DFT results

r2SCAN+rVV10 gives a surface Hf atom (bonded to 6 O, and to F of the adsorbate; 1.2 Å below the adsorbate-free surface's top heavy atom) beside intact adsorbed hexafluorobutadiene on pristine monoclinic HfO₂(1̄11) (coverage 0.76 per nm²) (remark: at best metastable, as a reacted form is lower) a shortest Hf–O bond length of 2.03 Å, a max. Hf-O bond distance of 2.30 Å and a Hf–F(ads) bond length of 2.40 Å.